Relaxed structures from a DFT study of an O vacancy near the interface of amorphous La2O3 on amorphous SiO2

They can include metastable forms and reference structures, such as a clean host or a free molecule. Learned potentials proposed many of the starting structures, and made any amorphous part.

A periodic cell (La36O123Si35, charge -1, net moment 1 μB), relaxed in r2SCAN:
194
Lattice="11 0 0 0 11 0 0 0 26.0342" pbc="T T T"
La 4.9 10.537 0.125
Si 1.259 3.967 0.162
O 5.739 8.072 0.242
O 0.918 8.237 0.345
La 1.33 0.864 0.455
O 7.397 10.843 0.664
O 9.948 0.482 0.796
La 8.688 3.039 0.769
O 2.695 3.573 0.867
La 10.175 6.604 0.886
O 0.071 3.301 1.047
O 2.98 10.396 1.044
La 2.698 6.888 1.406
O 8.732 5.059 2.128
La 7.211 8.96 2.439
O 5.326 10.383 2.503
O 0.621 6.02 2.62
O 9.527 8.388 2.63
O 1.212 0.795 2.785
O 8.491 2.133 2.849
O 4.205 5.892 2.901
La 6.56 5.409 3.052
La 10.05 0.059 3.256
La 3.319 3.721 3.376
O 2.467 8.154 3.388
La 3.057 10.464 3.425
La 6.34 1.36 3.54
La 10.281 3.994 3.814
O 5.691 3.621 3.962
O 6.39 7.591 4.087
La 0.251 7.596 4.271
O 7.902 10.358 4.327
O 3.639 1.665 4.437
O 1.431 3.619 4.718
O 10.328 1.798 4.915
La 4.025 7.338 5.046
O 0.439 9.965 4.98
O 10.378 5.585 5.541
La 1.503 1.49 5.601
O 3.787 5.075 5.689
O 6.526 1.608 5.81
O 3.386 9.937 5.89
La 7.5 8.503 6.078
O 1.836 7.346 6.214
La 5.443 3.573 6.345
La 8.667 1.03 6.362
La 1.609 5.039 6.73
O 5.439 8.024 6.996
La 1.436 9.461 7.076
O 1.674 2.678 7.62
O 8.857 3.015 7.646
O 7.526 10.307 7.61
La 8.97 5.504 7.654
O 9.083 7.869 7.675
La 4.968 10.464 7.69
O 10.622 0.252 7.798
O 6.398 4.888 8.148
O 5.138 1.96 8.343
O 0.037 5.086 8.561
O 2.821 10.469 8.63
O 3.028 5.22 8.869
La 4.939 6.644 9.017
La 10.714 2.592 9.071
La 9.383 9.801 9.126
La 7.149 2.889 9.3
La 3.232 2.675 9.398
O 5.1 9.1 9.766
O 8.975 1.315 10.104
O 8.615 4.559 10.149
La 1.283 5.865 10.404
O 0.297 8.736 10.48
O 1.208 3.538 10.728
La 2.801 9.778 10.817
O 2.669 1.132 11.084
O 6.174 6.567 11.127
O 3.216 7.195 11.089
O 8.529 9.764 11.385
O 4.192 3.757 11.524
O 6.557 2.354 11.599
La 6.372 8.846 11.638
La 8.093 5.343 12.112
La 8.56 1.103 12.258
Si 5.415 3.147 12.418
O 4.839 10.499 12.417
La 2.023 2.558 12.639
O 10.663 6.232 12.601
La 10.347 8.743 12.598
La 4.291 6.079 12.751
O 0.022 1.421 13.039
O 1.591 9.685 13.08
O 6.029 4.423 13.193
O 1.949 5.046 13.169
O 8.843 3.334 13.269
O 4.646 2.062 13.412
O 8.221 7.627 13.367
Si 4.759 0.448 13.69
Si 0.571 5.612 13.793
O 5.699 7.713 13.872
O 9.544 10.634 14.059
O 3.375 0.189 14.507
Si 10.625 0.751 14.469
Si 2.089 10.188 14.512
O 6.131 0.277 14.587
Si 7.149 7.738 14.58
Si 9.473 3.468 14.732
O 10.762 4.486 14.666
O 0.951 6.839 14.859
O 0.918 0.088 15.237
O 9.978 2.024 15.316
O 3.52 6.327 15.396
O 2.548 8.878 15.374
O 7.346 9.098 15.466
O 8.309 4.067 15.727
O 7.425 6.543 15.66
Si 2.227 7.343 15.709
Si 6.716 10.505 15.895
O 5.638 4.735 16.176
Si 7.24 5.112 16.351
O 7.829 0.413 16.648
Si 4.232 5.404 16.585
O 5.478 10.303 16.925
O 3.107 4.296 16.967
O 2.059 7.29 17.325
O 0.897 2.969 17.727
O 4.466 6.415 17.833
Si 8.257 1.166 18.002
O 7.55 5.167 17.961
O 9.86 1.367 18.119
O 7.515 2.598 18.161
Si 2.328 3.563 18.181
Si 3.309 7.436 18.363
O 3.868 8.93 18.444
Si 5.139 9.91 18.446
O 3.296 2.359 18.647
Si 10.697 2.596 18.758
Si 8.059 3.945 18.892
O 9.682 3.851 18.954
O 6.438 9.179 19.128
O 4.743 0.238 19.287
O 7.814 0.355 19.314
O 1.936 4.58 19.389
Si 3.678 1.318 19.819
O 2.84 6.988 19.816
Si 7.54 9.959 20.037
O 0.327 2.212 20.205
O 8.968 9.224 20.277
O 2.359 0.55 20.353
O 7.49 4.041 20.406
Si 2.488 5.588 20.525
O 4.326 2.209 21.012
Si 1.007 1.048 21.114
O 3.846 4.888 21.052
O 0.27 8.247 21.222
O 10.942 10.848 21.18
Si 10.185 9.437 21.355
O 6.803 10.277 21.43
O 1.462 5.978 21.723
Si 4.309 3.582 21.864
Si 7.361 3.834 22.002
O 2.808 8.148 22.221
Si 1.294 7.524 22.262
O 5.785 3.857 22.433
O 7.94 2.397 22.512
O 1.461 1.632 22.552
O 8.081 5.037 22.778
O 9.489 9.43 22.798
Si 6.222 10.197 22.905
O 4.671 9.78 23.023
O 3.319 3.439 23.14
Si 3.831 8.441 23.427
O 6.261 0.649 23.62
Si 2.303 2.291 23.777
O 4.913 7.298 23.755
O 0.781 7.778 23.767
O 7.094 9.156 23.775
Si 7.478 1.706 23.923
O 8.832 7.171 24.037
Si 8.655 8.753 23.978
Si 8.207 5.679 24.267
O 8.704 0.864 24.582
O 3.272 1.447 24.744
O 0.911 10.354 24.715
O 1.245 3.058 24.76
O 3.005 8.702 24.8
O 6.728 5.876 24.931
O 6.939 2.781 24.969
Si 1.313 8.849 24.955
O 9.153 4.926 25.282
Si 5.449 6.851 25.26
O 9.122 9.329 25.414
La 4.732 3.561 25.552
O 1.155 5.53 25.948
O 4.35 5.829 25.853
Si 8.796 10.865 25.912

A periodic cell (La36O123Si35, charge +1, net moment 1 μB), relaxed in r2SCAN:
194
Lattice="11 0 0 0 11 0 0 0 26.0342" pbc="T T T"
Si 8.827 10.862 0.005
Si 1.319 3.95 0.087
La 4.945 10.358 0.204
O 5.635 7.955 0.311
O 1.053 8.219 0.427
La 1.415 0.902 0.546
La 8.851 3.128 0.622
O 2.729 3.448 0.784
La 10.336 6.567 0.828
O 7.457 10.753 0.846
O 9.982 0.523 0.908
O 0.135 3.36 1.034
O 3.018 10.409 1.122
La 2.887 6.83 1.304
O 8.774 5.207 2.034
La 7.278 8.638 2.412
O 0.876 5.889 2.551
O 9.671 8.35 2.585
O 5.36 10.13 2.568
O 8.036 2.662 2.654
O 4.261 5.653 2.836
O 1.436 0.903 2.966
La 6.686 4.921 3.187
La 3.061 3.749 3.32
O 2.695 8.031 3.342
La 10.166 10.748 3.278
La 6.485 1.107 3.393
La 3.018 10.292 3.501
O 5.184 3.044 3.785
La 10.063 3.937 3.912
O 6.54 7.284 4.082
La 0.402 7.421 4.181
O 7.993 10.21 4.214
O 0.623 9.763 4.749
O 10.033 1.639 4.765
O 1.278 3.475 4.814
La 4.165 7.031 4.937
O 7.589 4.473 5.193
O 10.408 5.602 5.474
O 3.78 4.836 5.586
O 6.322 1.264 5.714
La 1.16 1.388 5.812
O 3.066 10.821 5.901
La 7.437 8.56 6.047
O 1.978 7.284 6.081
La 5.621 3.477 6.238
La 8.528 1.037 6.452
La 1.573 5.007 6.758
O 5.268 8.211 6.789
La 1.426 9.334 7.049
La 8.826 5.445 7.352
O 10.596 10.98 7.457
O 8.934 7.821 7.589
O 7.451 10.297 7.631
O 1.47 2.705 7.737
O 8.718 3.011 7.65
La 4.94 10.594 7.663
O 6.367 4.967 8.099
O 5.093 2.031 8.27
O 10.917 5.194 8.486
O 2.843 9.991 8.608
O 2.956 5.363 8.814
La 4.9 6.776 9.047
La 9.341 9.728 9.098
La 10.565 2.896 9.291
La 3.185 2.891 9.374
La 7.054 2.985 9.356
O 5.219 9.115 9.77
O 8.951 1.261 10.004
O 8.699 4.373 10.258
La 1.187 6.097 10.365
O 0.203 8.559 10.423
O 1.218 3.716 10.742
O 2.631 1.204 10.913
La 2.868 9.805 10.862
O 6.17 6.559 11.107
O 3.222 7.254 11.091
O 8.542 9.739 11.355
O 4.208 3.773 11.506
O 6.531 2.326 11.61
La 6.393 8.841 11.688
La 8.563 1.111 12.195
La 8.09 5.343 12.162
Si 5.408 3.146 12.427
O 4.823 10.519 12.415
La 2.03 2.585 12.6
O 10.697 6.239 12.585
La 10.316 8.732 12.617
La 4.266 6.076 12.779
O 0.024 1.473 13.004
O 1.561 9.704 13.04
O 6.023 4.428 13.188
O 8.792 3.327 13.278
O 1.961 5.023 13.251
O 4.614 2.073 13.406
O 8.228 7.601 13.388
Si 4.732 0.459 13.702
Si 0.566 5.613 13.814
O 5.71 7.672 13.882
O 9.521 10.678 13.98
Si 10.603 0.785 14.428
O 3.321 0.215 14.469
Si 2.047 10.2 14.487
O 6.075 0.27 14.62
Si 7.153 7.718 14.609
Si 9.427 3.476 14.743
O 10.691 4.522 14.661
O 0.922 6.858 14.866
O 0.87 0.089 15.2
O 9.963 2.035 15.297
O 2.513 8.9 15.347
O 3.498 6.369 15.407
O 7.354 9.108 15.436
O 8.262 4.052 15.748
O 7.433 6.543 15.701
Si 2.196 7.372 15.718
Si 6.699 10.492 15.908
O 5.598 4.772 16.177
Si 7.205 5.107 16.382
O 7.809 0.416 16.641
Si 4.202 5.452 16.605
O 3.07 4.36 16.996
O 5.495 10.227 16.958
O 2.03 7.338 17.334
O 0.842 3.071 17.725
O 4.439 6.466 17.85
Si 8.249 1.148 18.002
O 7.48 5.131 17.997
O 9.845 1.403 18.076
O 7.465 2.552 18.21
Si 2.295 3.599 18.192
Si 3.27 7.472 18.387
O 3.824 8.967 18.504
Si 5.125 9.905 18.487
O 3.243 2.355 18.591
Si 10.657 2.632 18.743
Si 7.99 3.91 18.931
O 9.612 3.848 19.01
O 6.385 9.172 19.238
O 4.761 0.281 19.265
O 7.881 0.282 19.303
O 1.958 4.558 19.466
Si 3.672 1.344 19.769
O 2.788 7.006 19.834
Si 7.531 9.945 20.091
O 0.319 2.214 20.168
O 2.376 0.562 20.338
O 7.401 3.987 20.447
O 8.917 9.146 20.38
Si 2.49 5.609 20.568
O 4.325 2.265 20.945
Si 0.986 1.026 21.037
O 3.873 4.955 21.114
O 10.935 10.815 21.052
O 0.256 8.233 21.319
Si 10.18 9.435 21.377
O 6.841 10.375 21.493
Si 4.29 3.593 21.847
O 1.484 5.985 21.795
Si 7.323 3.83 22.045
Si 1.31 7.529 22.331
O 2.83 8.151 22.279
O 1.371 1.565 22.52
O 5.745 3.808 22.529
O 7.943 2.425 22.616
O 8.041 5.077 22.757
O 9.555 9.582 22.858
Si 6.261 10.226 22.958
O 3.261 3.379 23.098
O 4.727 9.757 23.077
Si 3.882 8.419 23.457
O 6.261 0.665 23.731
Si 2.217 2.229 23.713
O 4.949 7.254 23.782
O 7.152 9.197 23.837
O 8.95 7.242 23.942
O 0.832 7.812 23.852
Si 7.477 1.725 24.011
Si 8.733 8.825 23.996
Si 8.32 5.759 24.2
O 8.682 0.908 24.745
O 3.206 1.412 24.693
O 1.193 3.02 24.719
O 3.084 8.7 24.856
O 0.972 10.372 24.857
O 6.921 5.993 24.994
Si 1.393 8.864 25.031
O 6.946 2.823 25.055
O 9.306 4.974 25.163
La 4.649 3.366 25.34
Si 5.518 6.761 25.253
O 9.172 9.351 25.47
O 4.509 5.621 25.796
O 1.323 5.51 25.857

A periodic cell (La36O123Si35), relaxed in r2SCAN:
194
Lattice="11 0 0 0 11 0 0 0 26.0342" pbc="T T T"
O 4.555 5.755 0.034
Si 1.284 3.977 0.154
La 5.014 10.523 0.181
O 5.794 8.064 0.347
O 0.884 8.271 0.35
La 1.43 0.873 0.468
La 8.748 3.016 0.69
O 7.497 10.807 0.697
O 10.038 0.494 0.764
O 2.709 3.502 0.833
La 10.199 6.595 0.854
O 0.092 3.365 1.076
O 3.074 10.39 1.073
La 2.705 7.007 1.387
O 8.684 5.064 2.053
La 7.294 8.992 2.53
O 0.62 6.067 2.603
O 9.577 8.44 2.618
O 5.41 10.451 2.556
La 6.418 5.488 2.73
O 1.32 0.848 2.831
O 8.582 2.148 2.798
O 4.108 5.947 2.92
La 10.117 0.088 3.234
La 3.297 3.762 3.354
O 2.485 8.236 3.38
La 6.444 1.483 3.515
La 3.154 10.512 3.468
La 10.267 4.004 3.756
O 5.843 3.825 3.995
O 6.482 7.464 4.106
La 0.242 7.629 4.252
O 7.968 10.379 4.364
O 3.746 1.822 4.571
O 1.404 3.667 4.689
O 10.348 1.821 4.893
La 4.016 7.33 5.048
O 0.419 9.999 4.994
O 10.173 5.601 5.49
La 1.517 1.524 5.589
O 3.72 5.104 5.663
O 6.689 1.776 5.765
O 3.387 9.959 5.898
La 7.523 8.517 6.135
O 1.796 7.348 6.185
La 5.264 3.466 6.311
La 8.737 1.006 6.363
La 1.584 5.053 6.735
O 5.448 8.002 6.991
La 1.414 9.473 7.082
O 1.703 2.693 7.6
O 7.513 10.32 7.606
O 8.956 3.005 7.652
La 8.973 5.485 7.721
O 9.045 7.866 7.734
La 4.942 10.407 7.748
O 10.654 0.244 7.823
O 6.423 4.835 7.968
O 5.112 1.908 8.313
O 0.041 5.1 8.578
O 2.796 10.426 8.652
O 3.039 5.208 8.841
La 4.944 6.609 9.015
La 10.743 2.549 9.087
La 7.163 2.843 9.218
La 9.384 9.805 9.175
La 3.231 2.656 9.421
O 5.083 9.048 9.758
O 8.966 1.299 10.093
O 8.555 4.562 10.096
La 1.289 5.847 10.434
O 0.273 8.761 10.499
O 1.216 3.53 10.732
La 2.758 9.751 10.845
O 2.644 1.118 11.082
O 6.16 6.538 11.103
O 3.201 7.173 11.101
O 8.499 9.761 11.399
O 6.541 2.377 11.529
O 4.162 3.757 11.515
La 6.352 8.816 11.648
La 8.068 5.324 12.094
La 8.526 1.105 12.258
Si 5.404 3.143 12.383
O 4.829 10.479 12.41
O 10.649 6.224 12.583
La 10.318 8.736 12.63
La 2.013 2.541 12.659
La 4.268 6.059 12.777
O 10.993 1.434 13.027
O 1.56 9.686 13.084
O 6.014 4.413 13.169
O 1.921 5.03 13.176
O 8.809 3.331 13.263
O 4.654 2.046 13.374
O 8.197 7.602 13.362
Si 4.75 0.436 13.68
Si 0.543 5.61 13.792
O 5.682 7.694 13.867
O 9.523 10.642 14.05
O 3.353 0.2 14.481
Si 10.6 0.763 14.462
Si 2.066 10.198 14.512
O 6.113 0.269 14.587
Si 7.13 7.723 14.583
Si 9.434 3.472 14.733
O 10.716 4.501 14.665
O 0.924 6.852 14.841
O 0.899 0.11 15.226
O 9.949 2.03 15.309
O 3.486 6.338 15.393
O 2.521 8.891 15.375
O 7.33 9.092 15.45
O 8.264 4.055 15.725
O 7.404 6.537 15.668
Si 2.194 7.355 15.706
Si 6.696 10.493 15.897
O 5.595 4.745 16.162
Si 7.2 5.104 16.354
Si 4.192 5.412 16.585
O 7.803 0.396 16.666
O 5.455 10.28 16.918
O 3.067 4.303 16.956
O 2.021 7.301 17.32
O 0.849 2.998 17.718
O 4.423 6.417 17.837
Si 8.228 1.15 18.022
O 7.495 5.147 17.965
O 9.829 1.371 18.121
O 7.471 2.575 18.183
Si 2.292 3.566 18.172
Si 3.269 7.447 18.363
O 3.838 8.936 18.449
Si 5.117 9.905 18.445
O 3.253 2.349 18.616
Si 10.659 2.608 18.754
Si 8.007 3.931 18.903
O 9.63 3.849 18.97
O 6.414 9.171 19.129
O 4.728 0.244 19.275
O 7.805 0.333 19.34
O 1.927 4.575 19.395
Si 3.658 1.325 19.795
O 2.789 7.005 19.816
Si 7.528 9.928 20.044
O 0.314 2.229 20.192
O 8.96 9.188 20.271
O 2.348 0.56 20.356
O 7.429 4.035 20.416
Si 2.47 5.596 20.521
O 4.309 2.236 20.976
O 3.849 4.923 21.041
Si 0.983 1.055 21.09
O 10.916 10.855 21.125
O 0.313 8.269 21.225
Si 10.194 9.432 21.324
O 6.792 10.212 21.452
O 1.447 5.972 21.732
Si 4.277 3.598 21.838
Si 7.317 3.823 22.009
Si 1.31 7.52 22.272
O 2.856 8.073 22.287
O 1.405 1.623 22.546
O 7.91 2.384 22.507
O 5.742 3.841 22.466
O 8.037 5.032 22.782
O 9.509 9.446 22.776
Si 6.247 10.131 22.939
O 3.251 3.458 23.09
O 4.707 9.697 23.126
Si 3.856 8.36 23.512
O 6.29 0.588 23.654
Si 2.252 2.306 23.745
O 0.777 7.802 23.77
O 7.139 9.095 23.801
Si 7.481 1.684 23.921
O 4.925 7.211 23.885
O 8.931 7.153 24.003
Si 8.718 8.735 23.961
Si 8.285 5.674 24.25
O 8.726 0.878 24.598
O 3.264 1.494 24.709
O 1.001 10.38 24.719
O 1.211 3.066 24.756
O 3.007 8.616 24.874
O 6.93 2.767 24.958
O 6.871 5.926 25.035
Si 1.32 8.856 24.958
O 9.255 4.886 25.217
Si 5.547 6.826 25.368
O 9.201 9.325 25.387
La 4.698 3.513 25.461
Si 8.875 10.852 25.905
O 1.245 5.548 25.955

A periodic cell (La36O123Si35, charge +2), relaxed in HSE06:
194
Lattice="11 0 0 0 11 0 0 0 26.0342" pbc="T T T"
Si 8.803 10.879 0.037
Si 1.362 3.934 0.07
La 5.048 10.24 0.23
O 5.597 7.915 0.341
O 1.148 8.214 0.449
La 1.396 0.922 0.518
La 8.902 3.142 0.64
O 2.789 3.416 0.737
O 7.419 10.74 0.848
La 10.39 6.541 0.888
O 9.947 0.52 0.961
O 0.198 3.304 1.003
O 3.236 10.809 1.147
La 2.917 6.774 1.331
O 8.849 5.145 2.103
O 7.813 2.677 2.506
La 7.315 8.585 2.513
O 0.987 5.896 2.559
O 9.713 8.282 2.587
O 5.406 10.1 2.598
O 4.28 5.6 2.839
O 1.342 0.798 2.933
La 6.639 4.821 3.124
O 2.779 8.048 3.335
La 10.201 10.687 3.3
La 2.988 3.765 3.361
La 6.52 1.035 3.479
La 3.009 10.308 3.497
O 5.072 2.893 3.656
La 9.905 3.926 4.083
O 6.545 7.215 4.115
La 0.442 7.375 4.202
O 7.991 10.102 4.243
O 0.654 9.685 4.738
O 9.953 1.586 4.761
O 1.201 3.455 4.856
La 4.181 6.995 4.933
O 7.576 4.336 5.087
O 3.762 4.774 5.542
O 10.374 5.623 5.549
O 6.38 1.278 5.733
La 1.12 1.389 5.846
O 3.034 10.866 5.867
O 1.995 7.25 6.071
La 7.408 8.514 6.111
La 5.616 3.455 6.228
La 8.556 0.99 6.534
La 1.568 4.996 6.788
O 5.232 8.222 6.777
La 1.484 9.33 7.016
O 10.609 10.875 7.43
La 8.846 5.447 7.503
O 8.772 2.995 7.639
O 7.427 10.264 7.644
O 8.839 7.774 7.705
La 4.947 10.576 7.702
O 1.445 2.688 7.753
O 6.37 4.92 8.053
O 5.098 2.035 8.25
O 10.949 5.205 8.525
O 2.851 10.01 8.607
O 2.971 5.353 8.801
La 4.886 6.761 9.086
La 9.366 9.654 9.12
La 10.577 2.919 9.33
La 7.07 2.958 9.329
La 3.189 2.879 9.373
O 5.196 9.119 9.781
O 8.963 1.293 9.997
O 8.67 4.432 10.172
La 1.213 6.094 10.397
O 0.133 8.505 10.415
O 1.243 3.71 10.74
O 2.665 1.205 10.904
La 2.915 9.831 10.861
O 6.169 6.566 11.091
O 3.239 7.232 11.078
O 8.528 9.74 11.344
O 4.21 3.772 11.486
O 6.548 2.347 11.573
La 6.403 8.832 11.69
La 8.079 5.344 12.129
La 8.573 1.12 12.177
Si 5.416 3.149 12.396
O 4.853 10.514 12.41
La 2.05 2.587 12.593
O 10.707 6.237 12.571
La 10.301 8.72 12.611
La 4.274 6.068 12.787
O 0.036 1.507 12.979
O 1.539 9.706 12.992
O 6.026 4.436 13.147
O 8.788 3.352 13.248
O 1.96 5.021 13.241
O 4.636 2.073 13.375
O 8.228 7.574 13.377
Si 4.728 0.462 13.688
Si 0.566 5.613 13.806
O 5.723 7.653 13.859
O 9.53 10.699 13.918
O 3.282 0.241 14.392
Si 10.603 0.804 14.39
Si 2.026 10.206 14.435
O 10.682 4.53 14.647
Si 7.158 7.71 14.601
O 6.024 0.267 14.652
Si 9.415 3.492 14.72
O 0.923 6.861 14.847
O 0.855 0.088 15.161
O 9.943 2.043 15.254
O 2.515 8.909 15.282
O 3.493 6.382 15.399
O 7.354 9.121 15.389
O 8.25 4.068 15.727
O 7.431 6.558 15.718
Si 2.193 7.391 15.691
Si 6.687 10.482 15.91
O 5.591 4.803 16.183
Si 7.202 5.116 16.389
O 7.786 0.431 16.62
Si 4.192 5.476 16.609
O 3.065 4.384 17.005
O 5.522 10.17 16.984
O 2.021 7.395 17.301
O 0.819 3.115 17.71
O 4.412 6.498 17.848
Si 8.244 1.147 17.982
O 9.833 1.429 18.024
O 7.473 5.111 18.005
O 7.45 2.536 18.247
Si 2.28 3.606 18.179
Si 3.241 7.505 18.373
O 3.205 2.335 18.541
O 3.812 8.985 18.535
Si 5.127 9.9 18.514
Si 10.641 2.641 18.717
O 9.595 3.842 19.029
Si 7.977 3.9 18.951
O 4.766 0.3 19.247
O 7.919 0.239 19.26
O 6.364 9.174 19.304
O 1.969 4.531 19.484
Si 3.673 1.363 19.732
O 2.712 7.022 19.797
O 0.304 2.184 20.124
Si 7.55 9.944 20.097
O 2.398 0.59 20.354
O 8.92 9.126 20.398
O 7.401 3.979 20.481
Si 2.483 5.627 20.545
O 4.344 2.328 20.865
Si 0.979 1.019 21.006
O 10.96 10.785 21.032
O 3.906 5.025 21.06
O 0.252 8.211 21.35
Si 10.189 9.422 21.38
O 6.908 10.444 21.502
Si 4.284 3.644 21.767
O 1.508 5.981 21.803
Si 7.303 3.863 22.077
Si 1.327 7.521 22.339
O 2.838 8.155 22.271
O 1.315 1.585 22.491
O 5.708 3.84 22.538
O 7.89 2.485 22.735
O 8.017 5.114 22.785
O 9.574 9.591 22.864
Si 6.283 10.24 22.937
O 3.213 3.433 22.988
O 4.753 9.761 22.993
Si 3.901 8.453 23.425
Si 2.185 2.278 23.637
O 6.249 0.645 23.768
O 4.966 7.293 23.774
O 7.159 9.209 23.827
O 0.884 7.802 23.873
O 8.951 7.267 23.977
Si 8.742 8.852 24.001
Si 7.417 1.735 24.093
Si 8.315 5.793 24.224
O 3.208 1.5 24.6
O 1.203 3.076 24.671
O 8.658 0.968 24.814
O 3.134 8.766 24.839
O 0.993 10.357 24.903
O 6.906 6.005 25.009
Si 1.439 8.855 25.041
La 4.573 3.444 25.146
O 6.806 2.744 25.195
O 9.277 5.002 25.203
Si 5.502 6.769 25.234
O 9.165 9.394 25.47
O 4.473 5.629 25.728
O 1.351 5.498 25.889

A periodic cell (La36O123Si35, charge +1, net moment 1 μB), relaxed in HSE06:
194
Lattice="11 0 0 0 11 0 0 0 26.0342" pbc="T T T"
Si 1.368 3.904 0.029
La 4.994 10.373 0.193
O 5.674 8.009 0.327
O 1.035 8.168 0.365
La 1.405 0.883 0.467
La 8.865 2.976 0.729
O 2.765 3.374 0.742
O 7.486 10.698 0.69
O 10.039 0.406 0.843
O 0.171 3.282 0.92
La 10.351 6.468 0.879
O 3.085 10.536 1.119
La 2.851 6.895 1.368
O 8.77 4.933 2.145
O 0.923 6.053 2.547
O 9.566 8.192 2.534
La 7.323 8.862 2.486
O 5.415 10.39 2.536
O 8.567 2.05 2.774
O 1.358 0.969 2.93
La 6.545 5.288 2.932
O 4.186 5.615 2.9
La 10.112 0.038 3.295
La 2.806 3.711 3.319
O 2.781 8.185 3.356
La 3.062 10.5 3.5
La 6.449 1.28 3.552
O 4.312 2.275 4.072
O 6.468 7.353 4.058
La 9.691 3.861 4.185
La 0.271 7.516 4.174
O 7.959 10.226 4.293
O 7.105 4.041 4.629
O 0.516 9.809 4.746
O 1.063 3.572 4.87
O 10.083 1.616 5.031
La 4.045 7.053 4.955
O 3.618 4.85 5.589
O 10.1 5.719 5.592
O 6.392 1.324 5.821
La 1.21 1.483 5.854
O 1.858 7.295 6.043
O 3.028 10.764 5.968
La 7.37 8.567 6.112
La 5.379 3.413 6.166
La 8.542 0.994 6.61
La 1.458 5.08 6.758
O 5.218 8.199 6.82
La 1.401 9.389 6.999
O 8.748 3.095 7.594
O 10.594 10.914 7.583
La 8.819 5.568 7.694
O 7.37 10.274 7.677
La 4.872 10.576 7.715
O 1.426 2.762 7.772
O 8.793 7.861 7.758
O 6.302 4.946 8.046
O 4.998 2.047 8.272
O 10.924 5.272 8.588
O 2.799 9.94 8.654
O 2.923 5.418 8.822
La 4.848 6.794 9.053
La 9.333 9.694 9.159
La 10.541 2.946 9.31
La 7.005 2.995 9.257
La 3.15 2.963 9.386
O 5.17 9.149 9.802
O 8.901 1.353 9.982
O 8.616 4.498 10.131
La 1.19 6.141 10.429
O 0.057 8.487 10.479
O 1.184 3.735 10.758
O 2.648 1.249 10.915
La 2.91 9.858 10.878
O 6.151 6.584 11.084
O 3.215 7.284 11.115
O 8.494 9.803 11.391
O 6.528 2.422 11.545
O 4.174 3.82 11.512
La 6.381 8.849 11.684
La 8.041 5.358 12.115
La 8.533 1.151 12.17
Si 5.395 3.19 12.395
O 4.868 10.551 12.42
La 2.02 2.612 12.591
O 10.693 6.263 12.614
La 10.274 8.743 12.643
La 4.253 6.101 12.782
O 0.012 1.515 12.973
O 1.538 9.718 13.016
O 8.805 3.379 13.234
O 6.01 4.465 13.161
O 1.961 5.056 13.243
O 4.63 2.101 13.375
O 8.204 7.576 13.367
Si 4.738 0.494 13.698
Si 0.571 5.635 13.827
O 5.702 7.683 13.867
O 9.508 10.724 13.94
O 3.303 0.242 14.416
Si 10.591 0.822 14.39
Si 2.03 10.224 14.453
O 6.056 0.326 14.646
Si 7.142 7.731 14.594
Si 9.428 3.511 14.707
O 10.714 4.524 14.658
O 0.931 6.863 14.891
O 0.857 0.122 15.159
O 9.936 2.062 15.259
O 2.5 8.926 15.316
O 3.509 6.396 15.407
O 7.357 9.148 15.366
O 8.264 4.105 15.697
O 7.421 6.593 15.723
Si 2.208 7.401 15.718
Si 6.699 10.508 15.897
O 5.62 4.799 16.181
Si 7.225 5.14 16.381
Si 4.216 5.467 16.596
O 7.806 0.409 16.657
O 5.497 10.194 16.93
O 3.091 4.363 16.968
O 2.059 7.389 17.331
O 0.907 3.007 17.718
O 4.45 6.47 17.843
Si 8.279 1.147 18.004
O 7.542 5.134 17.987
O 9.879 1.383 18.062
O 7.521 2.564 18.204
Si 2.348 3.574 18.166
Si 3.295 7.481 18.389
O 3.874 8.958 18.54
Si 5.176 9.891 18.473
O 3.334 2.358 18.552
Si 10.71 2.597 18.732
Si 8.066 3.916 18.917
O 9.687 3.836 18.971
O 4.83 0.273 19.241
O 6.465 9.163 19.169
O 7.909 0.3 19.313
O 1.998 4.526 19.437
Si 3.738 1.339 19.732
O 2.799 6.982 19.815
Si 7.602 9.92 20.045
O 0.348 2.175 20.165
O 2.429 0.56 20.267
O 9.014 9.152 20.28
O 7.516 3.999 20.446
Si 2.528 5.577 20.537
O 4.375 2.253 20.917
Si 1.062 1.002 21.02
O 3.921 4.934 21.062
O 0.027 10.781 21.074
O 0.337 8.197 21.244
Si 10.257 9.393 21.315
O 6.898 10.265 21.456
Si 4.359 3.588 21.807
O 1.53 5.944 21.768
Si 7.392 3.806 22.037
Si 1.366 7.495 22.281
O 2.89 8.102 22.26
O 1.515 1.538 22.482
O 5.81 3.816 22.474
O 7.967 2.386 22.6
O 8.096 5.019 22.811
O 9.589 9.459 22.776
Si 6.332 10.122 22.926
O 3.357 3.39 23.076
O 4.788 9.692 23.064
Si 3.912 8.383 23.458
O 6.361 0.55 23.7
Si 2.339 2.224 23.681
O 4.955 7.21 23.821
O 0.872 7.786 23.789
O 7.209 9.059 23.767
Si 8.793 8.723 23.94
Si 7.524 1.662 23.989
O 9.025 7.144 23.973
Si 8.343 5.695 24.259
O 1.283 3.012 24.642
O 8.774 0.888 24.689
O 3.324 1.436 24.685
O 3.104 8.685 24.843
O 1.022 10.338 24.808
O 6.929 5.99 25.02
Si 1.404 8.823 24.985
O 6.936 2.701 25.06
O 9.264 4.901 25.269
Si 5.547 6.792 25.297
La 4.715 3.461 25.371
O 9.244 9.303 25.377
O 1.37 5.473 25.887
O 4.558 5.671 25.911
Si 8.888 10.797 25.944
